1. a-MgSiO3, one triplet O2 molecule, at one cell's bottleneck, in a ring of 2 Mg, 4 Si and 6 O atoms, centred 2 Å from the nearest atom of the undisturbed glass, closest contact O to O 2.31 Å, at the transition state: r²SCAN+rVV10 (remark: a learned potential made the glass; bonds of the glass change; the search can miss sites where the gas takes an electron or reacts; a lower path may be missing) net molecular charge (Bader) -0.15 e, fraction of the free-molecule spin retained on the molecule 0.94, internuclear distance of the molecule's bond 1.233 Å, largest shift in position of a host atom 1.60 Å, E_strain (glass) 1.21 eV, locked-in strain energy following removal of the guest species 0.17 eV
2. wurtzite AlN [P63mc], O on N's site next to O on N's site, charge +1, spin 1/2, about Cs symmetry, nucleus: Al with 3 N at 1.88 to 1.91 Å and 1 O at 1.98 Å, 2.96 Å from the atom with the most spin, mean of 2 alike: DFT-HSE06 (remark: this charge is never the stable one; the isotropic part lacks core polarization) a_iso(²⁷Al) 32.1 MHz, ²⁷Al anisotropic hyperfine constant b (A∥ = a + 2b) 7.71 MHz